Simulation summary

At the WC level, the magnesium zinc oxide Mg4ZnO5 (C2/m) shows a hole mass (harmonic mean over directions) of 1.216 m_e.
At the DFT (PBEsol) level, Na3LiBr2Cl2 (Cmm2) (remark: doubtful) shows a hole mass (harmonic mean over directions) of 2.911 m_e.
According to PBE+D3, a two-dimensional crystal of bismuth telluride Bi2Te3 (R-3m) (3 layers thick) has a hole mass (harmonic mean over directions) of 0.406 m_e.
At the DFT (PBE) level, the strontium hafnium titanium oxide Sr2HfTiO6 (I4/m) (remark: doubtful) shows a hole mass (harmonic mean over directions) of 1.871 m_e.
At the DFT (PBE) level, the Sc-Ta-Pd-Sn compound ScTaPd2Sn2 (R3m) (remark: doubtful) shows a hole mass (harmonic mean over directions) of 0.803 m_e.
At the r2SCAN+rVV10 level, In4Se3S (R3m) shows a hole mass (harmonic mean over directions) of 0.230 m_e.
At the DFT (r2SCAN) level, the potassium lithium tantalum oxide KLiTa2O6 (C2) shows a hole mass (harmonic mean over directions) of 1.641 m_e.
At the DFT (PBEsol) level, a sheet of 3R-WS2 (R3m) (1 layer) shows a hole mass (harmonic mean over directions) of 0.413 m_e.
According to DFT (r2SCAN), Al3GaSb3As (Pm) has a hole mass (harmonic mean over directions) of 0.212 m_e, a shear modulus (Hill average) of 34.74 GPa, a Young's modulus (Hill average) of 87.22 GPa, an energy of mixing from GaAl3Sb4 and GaAl3As4 in the Pm structure of 24.20 meV/atom, a Poisson's ratio (Hill average) of 0.255 and a Vickers hardness (empirical estimate) of 5.246 GPa.
At the DFT-LDA level, ICl3F12 (Cm) shows a hole mass (harmonic mean over directions) of 3.549 m_e.
According to DFT (PBE), the sodium yttrium zinc nitride NaYZnN2 (I4mm) (remark: doubtful) has a hole mass (harmonic mean over directions) of 0.851 m_e.
According to rVV10, a two-dimensional crystal of gold iodide AuI (P42/ncm) (3 layers thick) has a hole mass (harmonic mean over directions) of 0.363 m_e.
At the DFT (PBEsol) level, the gadolinium gallium oxide GdGaO3 (C2/m) (remark: doubtful) shows a hole mass (harmonic mean over directions) of 2.155 m_e.
At the r2SCAN+D3(BJ) level, a two-dimensional crystal of indium telluride InTe (P-6m2) (2 layers thick) shows a hole mass (harmonic mean over directions) of 1.902 m_e.
At the GLLB-SC level, SrHBr (P4/nmm) shows a hole mass (harmonic mean over directions) of 0.915 m_e.
At the DFT (PBE) level, MgCoTi2O6 (R3) (remark: doubtful) shows a hole mass (harmonic mean over directions) of 6.629 m_e.
According to DFT (r2SCAN), Sn2SiGeO8 (Immm) has a hole mass (harmonic mean over directions) of 1.373 m_e, a highest zone-centre vibration of the computed cell of 834.8 cm⁻¹ and an energy of mixing from SnGeO4 and SnSiO4 in the Cmmm structure of 3.325 meV/atom.
According to LAK, In3P2As (I-4m2) has a hole mass (harmonic mean over directions) of 0.168 m_e.
At the PBE+D3(BJ) level, the indium aluminum gallium arsenide In2Al2GaAs5 (C2) shows a hole mass (harmonic mean over directions) of 0.125 m_e.
According to DFT (PBE), a two-dimensional crystal of In8Se5S3 has a hole mass (harmonic mean over directions) of 4.397 m_e.
At the DFT (PBE) level, TlInGeCl3I3 (R3m) (remark: doubtful: the gap is so narrow that the bands may be inverted) shows a hole mass (harmonic mean over directions) of 1.063 m_e.
At the DFT (PBE) level, the cadmium manganese sulfide Cd2MnS3 (Imm2) shows a hole mass (harmonic mean over directions) of 0.274 m_e and a largest spin moment on one atom of 4.649 μB.
According to DFT (PBEsol), AlGa2SbAs2 (C2) has a hole mass (harmonic mean over directions) of 0.095 m_e.
At the DFT (PBEsol) level, the magnesium mercury zinc telluride Mg2Hg2ZnTe5 (Cm) shows a hole mass (harmonic mean over directions) of 0.171 m_e.
According to DFT (r2SCAN), SnCsICl2 (P4/mmm) has a hole mass (harmonic mean over directions) of 0.071 m_e.
According to r2SCAN+D3(BJ), In3Ga3S2Se4 (Cm) has a hole mass (harmonic mean over directions) of 0.341 m_e.
According to RPBE, CdZn4S5 (R3m) has a hole mass (harmonic mean over directions) of 0.577 m_e.
At the DFT (PBE) level, the beryllium aluminum gallium oxide BeAlGaO4 (P21/m) shows a hole mass (harmonic mean over directions) of 2.637 m_e, a shear modulus (Hill average) of 57.40 GPa, a Young's modulus (Hill average) of 152.7 GPa, a highest zone-centre vibration of the computed cell of 847.4 cm⁻¹, an energy of mixing from BeGa2O4 and BeAl2O4 in the P21/m structure of 7.013 meV/atom and a Poisson's ratio (Hill average) of 0.330.
At the PBE+D3(BJ) level, a two-dimensional crystal of Mo2SSe2Te (P21/m) (1L nanosheet) shows a hole mass (harmonic mean over directions) of 0.702 m_e.
At the GLLB-SC level, a two-dimensional crystal of W3S5Se (Cm) (1L nanosheet) shows a hole mass (harmonic mean over directions) of 0.410 m_e.
According to r2SCAN+D3(BJ), a two-dimensional crystal of H4SnN2F2 (C2/m) (2 layers thick) (remark: doubtful) has a hole mass (harmonic mean over directions) of 0.854 m_e.
At the r2SCAN+D3(BJ) level, Be2BrCl3 (Cm) shows a hole mass (harmonic mean over directions) of 3.537 m_e and an energy of mixing from BeCl2 and BeBr2 in the Ibam structure of 2.467 meV/atom.